Calculated properties

Task: estimate the RPBE on r²SCAN geometries result for one impact of a neutral 15 eV Ar atom on Cl-covered Cu(111) (9.1 Cl nm⁻², added to the bare surface) (incident along the surface normal, impact point 0.1 Å from the centre of the widest gap among the topmost atoms, path 0.09 Å from Cu at 0.5 Å below the top and 1.39 Å from Cu at 2.5 Å below the top, substrate at 0 K, snapshot at maximum force on the projectile) (remark: not checked against measurements; one trajectory, not a mean).
Answer: potential energy referenced to the undisturbed surface and a distant projectile 11.38 eV

Task: estimate the r²SCAN+rVV10 result for the band of the N-H stretch of NH bonded to three Ru (one mode per cell) at the reacting site after the step NH2* → NH* + H* (earlier: NH2 is adsorbed alone) on adsorbate-free Ru(0001) (simulation cell of 1.0 nm²) (remark: not checked against measurements; the product may have lower forms).
Answer: infrared band strength per cell for out-of-plane polarisation 24 km/mol

Q: What does r²SCAN on HSE06 geometries give for the calcium-iron pair (Ca_{Ga}–Fe_{Ga}) in beta-Ga₂O₃ in C2/m (S = 3/2 center of charge +1 and roughly C1 symmetry, on one Ga site coordinated by 6 O at 2.00 Å on average and another by 6 O at 2.00 Å on average) (remark: the ground state is unsure)?
A: The total spin population on the Ca atoms is 0.00 electrons, the total spin population on the Fe atoms is 2.45 electrons, the total spin population on the Ga atoms is 0.02 electrons and the total spin population on the O atoms is 0.52 electrons.

Q: What does ωB97M-V/C-PCM//B3LYP-D4 give for the aqueous cleavage of the Si-C bond of SiF3-CH2NH2 (a cluster model of a low-k film, as made or after a plasma) by F⁻ (3 further explicit waters, etchant at 1 mol/L, associative path) (remark: this method missed its lab check; no saddle was found, so a constrained structure stands in for it)?
A: The Gibbs free energy of the first transition state (Si-O bond formation and H transfer) relative to the separated reactants at 25 °C is 45.6 kJ mol⁻¹.

Task: estimate the HSE06 (relaxed in HSE06) result for substitutional F on the O site in amorphous Ga-Zn-O (Ga:Zn = 5:1) (Ga–O bond distances of 1.86, 1.86 and 1.95 Å at this oxygen site before the defect is introduced) (remark: a learned potential made the glass; not checked against measurements; one site in one model; one of its charges may have a lower form).
Answer: transition level (+/-) below E_c 0.30 eV

Q: What does r²SCAN give for a free-standing (001) nanofilm (thickness 1.34 nm) of Cu₃Al in Pmmn (12 atomic planes, both surfaces mixed Al-Cu, terminating cut 0.77 Å above the next Cu plane, b longer than a) (remark: this method missed its lab check on elements' work functions)?
A: The Φ is 4.47 eV.

Q: What does LAK ΔSCF on r²SCAN geometries give for a Hf atom (bonded to 6 O at 2.01 to 2.23 Å; 2.1 Å from the defect's centre; 3.1 Å into the orthorhombic Hf0.5Zr0.5O2 from the electrode's outer plane that the polarization points away from) at an O vacancy (1.4 Å outside the electrode's outer plane that the polarization points away from) in a stack of W(001)/o-Hf₀.₅Zr₀.₅O₂/W(001) heterostructure with excess O at an areal density of 6.0 nm⁻² (remark: atoms' shifts narrowly missed their lab check; one small model of the interface; the stack has a lower, rebuilt form; atoms move off their sites; the defect has rebonded away from its first site; the shift's zero is unsure by a few tenths of an eV; the frozen core made Hf's shifts 21% too large in test molecules)?
A: The hafnium 4f binding-energy shift relative to the mean line of defect-free orthorhombic Hf₀.₅Zr₀.₅O₂ atoms 3 to 5.5 Å from the metal is -0.35 eV.

Task: estimate the r²SCAN result for brittle cleavage along a (111) sheet of Ge solutes occupying Si lattice sites in Si in Fd-3m (Ge areal density 3.9 nm⁻², i.e. 1 per 2 in-plane primitive cells, uncharged cell, interlayer spacing 2.36 Å at the cut).
Answer: maximum atomic moment m_max at a rigid cleavage opening of 1.4 Å 0.12 μ_B, maximum atomic moment m_max at a rigid cleavage opening of 2.2 Å 0.29 μ_B and largest local moment μ_max in the unrelaxed, widely separated halves 0.31 μ_B

Task: estimate the PBEsol on HSE06 geometries result for the magnesium-vacancy pair (Mg_{Hf}–V_{O}) in HfO₂ in Pca2₁ (q = -1, S = 1/2, 3-fold coordinated O site with a mean Hf–O distance of 2.10 Å, approximate C1 symmetry) (remark: the electron may be partly the host's own).
Answer: total spin population on the Hf atoms 0.50 electrons, total spin population on the Mg atoms 0.12 electrons and total spin population on the O atoms 0.38 electrons

Task: estimate the LAK on r²SCAN geometries result for an O atom (bonded to 4 In; 2.80 Å from the defect) at interstitial H (charge -1; as H on metal; nearest metals In at 1.8 Å, In at 1.9 Å, In at 2.8 Å, Ga at 3.1 Å and In at 3.5 Å) in amorphous In-Ga-Zn oxide (In:Ga:Zn = 5:1:6) (remark: such values missed their lab check; a learned potential made the glass; usually not the lowest form at this charge; includes a lasting rearrangement of the glass).
Answer: electric quadrupole coupling constant C_Q of the O-17 nucleus 2.87 MHz

Q: What does LDA give for ML SnTe (structure type: SnS) (at +2% strain along the zigzag axis with the other axis held, in a form that is relaxed from a start with the two planes slid opposite ways, and the metals close together between the chalcogens, on the polar form's lattice) (remark: not checked against measurements; the gap closes, so it's sensitive to the k-mesh; it has no polar well)?
A: The energy referenced to the polar state is 299.91 meV per 4-atom cell.

Task: estimate the ωB97X-D3(BJ) result for the transition state of the gas-phase insertion Ni(tmeda)Cl2 + SiF2 → Ni(SiClF2)(tmeda)Cl (singlet path; tmeda: tetramethylethylenediamine) (remark: spin-contaminated).
Answer: imaginary frequency magnitude 80 cm^-1, sum of Hirshfeld atomic charges Σq over the fragment from reactant 1 0.21 e and absolute net spin population of the first-reactant fragment 0.04

Task: estimate the rev-vdW-DF2 result for an ordered monolayer of the carboxylic acid C12H25NO2 (R-COOH → RCOO* + ½ H2, R = 11-aminoundecyl) on bare Au(111) substrate (grafting density 3.92 molecules/nm², 2 per simulation cell) (remark: this kind of calculation missed its lab check; without the herringbone reconstruction).
Answer: molecular layer thickness, taken as the vertical distance from the uncoated surface's top atom to the layer's top atom, H not counted 12.6 Å

Q: What does optB86b-vdW on r²SCAN geometries give for nickel diffusing by the vacancy mechanism in MoP in P-6m2 (Mo sublattice, paired with V_Mo, rich limits at the elemental references or the onset of spontaneous vacancy formation, other compounds not considered) (remark: the same calculation in r2SCAN missed its lab check; diffusion in real samples may be far faster)?
A: The Q with thermal equilibrium vacancies (Mo-rich limit) is 5.81 eV and the Q with thermal equilibrium vacancies (P-rich limit) is 4.44 eV.

Q: What does PBEsol on r²SCAN geometries give for lanthanum diffusing by the vacancy mechanism in TaN in P-6m2 (replacing tantalum, with a tantalum-site vacancy as its partner) (remark: the same calculation in r2SCAN missed its lab check; may not be converged with the cell's size; a structure wasn't relaxed in its final electronic state)?
A: The extrinsic diffusion activation energy (fixed vacancy concentration) is 2.44 eV.

Task: estimate the PBEsol on r²SCAN geometries result for P at an Ta site in a-Cu₅₀Ta₅₀ (mean across local environments, one per site) (remark: the same calculation in r2SCAN missed its lab check; a learned potential made the glass; some hops differ from the host atom's; only 1 site gave a value; sites were chosen for an easy hop of the host's atom).
Answer: vacancy-hop activation energy relative to Ta self-diffusion (migration barrier difference minus binding energy) 0.50 eV

Task: estimate the RPBE//r²SCAN+rVV10 result for the reaction Zr(HCOO)* + 3 F* → Zr vacancy + ZrF3(HCOO)(g) at a top Zr atom (originally bonded to 6 F; already out on the surface, 6.4 Å from its lattice site) on fluorinated m-ZrO₂(-111) with 18.0 F/nm² (after surface restructuring, in a cell of 1.33 nm²) (remark: not checked against measurements; includes a rearrangement of the surface; the surface has many rebuilt forms, and lower ones may exist; the surface is metastable, as it has a lower form).
Answer: energy change on desorption of the etch product 0.01 eV

Q: What does LAK with a full core hole on r²SCAN geometries give for an O atom (neighbours Zn at 2.02 Å (which has 4 O), In at 2.09 Å (6 O), In at 2.21 Å (6 O), In at 2.29 Å (6 O)) in amorphous In-Zn oxide (In:Zn = 5:1) (defect-free, quenched sample 6, 1 eV broadening, energy scale calibrated to ZnO's measured peak) (remark: not checked against measurements; a learned potential made the glass)?
A: The O K-edge σ_abs at peak 1 of 2 is 1.09 Mb and the O K-edge XAS intensity at the top of peak 2 of 2 (as a cross section) is 0.93 Mb.

Task: estimate the r²SCAN with a full core hole result for an O atom (of a hydroxyl; neighbours Zn at 2.11 Å (which has 5 O), Zn at 2.13 Å (4 O), In at 2.32 Å (5 O); H at 0.989 Å; 0.99 Å from the defect) at interstitial H (charge +1; as a hydroxyl; nearest metals Zn at 2.4 Å, Zn at 2.5 Å, Zn at 2.6 Å, In at 2.7 Å and Zn at 3.0 Å) in amorphous In-Zn oxide (In:Zn = 1:2) (1 eV broadening, energy scale calibrated to ZnO's measured peak) (remark: not checked against measurements; a learned potential made the glass).
Answer: O K-edge σ_abs at peak 1 of 2 1.47 Mb and O K-edge XAS intensity at the top of peak 2 of 2 (as a cross section) 0.38 Mb

Task: estimate the r²SCAN-D4/SMD//B3LYP-D4 with no outer waters result for the aqueous conversion of [Ni(C3H4N2)2(OH)(H2O)3]⁺ (octahedral, triplet, ligand bound by 2 ring N, protonated at ring N ×2) to [Ni(C3H3N2)(C3H4N2)(H2O)4]⁺ (octahedral, triplet, ligand bound by 2 ring N, protonated at ring N) (balanced by liquid water; ligand, in any protonation state: pyrazole) (remark: not checked against measurements).
Answer: ΔG°(25 °C) -2.6 kJ mol⁻¹

Q: What does r²SCAN give for an H atom (of a hydroxyl; nearest O at 0.986 and 1.61 Å; its O has Zn at 1.88 Å (which has 4 O), Zn at 1.98 Å (4 O)) at interstitial H (charge -1; as a hydroxyl; nearest metals Zn at 2.2 Å, Zn at 2.4 Å, Ga at 2.5 Å, Ga at 3.0 Å and Ga at 3.0 Å) in amorphous Ga-Zn oxide (Ga:Zn = 1:1) (remark: such values missed their lab check, which had only other elements; a learned potential made the glass; metals trap two of the electrons; includes a lasting rearrangement of the glass)?
A: The ²H quadrupolar coupling constant (C_Q) is 0.219 MHz and the asymmetry η_Q of the quadrupole coupling tensor is 0.10.

Q: What does r²SCAN give for interstitial O near the interface of SiO2 on 4H-SiC(11-20) (0.8 Å into the amorphous SiO2 from interface 1, bonded to 2 Si at charge 0, bonded to 2 Si at charge -2) (remark: one site in one model; includes a wider rearrangement of the stack; its rebonding leaves an atom further out short of a bond; the defect moves or rebonds away from this site; not converged with the cell's size; its depth differs with its charge; the same calculation in HSE06 missed its lab check)?
A: The defect effective U parameter centered on charge state -1 is 0.14 eV.

Task: estimate the HSE06 ΔSCF on r²SCAN+rVV10 geometries result for a C atom (bonded to 3 H and In; C-In 2.19 Å) of intact adsorbed InMe3 on bare monoclinic-phase ZrO₂ (-111) substrate (adsorbed at a surface density of 0.75 × 10¹⁴ per cm²) (remark: its lab check passed, but had no case like this).
Answer: E_B(C 1s) (adsorbate-free surface E_vac = 0, calibrated to one experimental line) 288.57 eV

Task: estimate the G0W0@ωB97X-D3(BJ)//ωB97X-D3(BJ) result for gaseous As(O)H2 (name: dihydridooxoarsenic) (remark: not checked against measurements).
Answer: binding energy of occupied level 13, counted from the highest, with levels of like energy grouped 30.0 eV